Computed values

Within r2SCAN meta-GGA, Nb₂V₄O₉ (P3c1) is found to have a B_0 of 183 GPa.
Within r²SCAN+rVV10, SrCd₂Sb₂ (P-3m1) is found to have a B_0 of 45 GPa.
Within r2SCAN meta-GGA, MoFe₃Al₆Si₂ (P4/nmm) is found to have a B_0 of 143 GPa.
Fe6NiIr3 (R3m) was studied in r2SCAN meta-GGA, where its B_0 equals 219 GPa.
ScTiN₂ (R-3m) was studied in r2SCAN meta-GGA, where its B_0 equals 254 GPa.
Within r2SCAN meta-GGA, CaCuSn (P6₃/mmc) is found to have a B_0 of 49 GPa.
Na₂CoO₃ (Cmc2₁) was studied in r2SCAN meta-GGA, where its B_0 equals 56 GPa.
Cs₂₃Ti₁₂O₃₅ (Cm) was studied in r²SCAN+U, where its B_0 equals 28 GPa.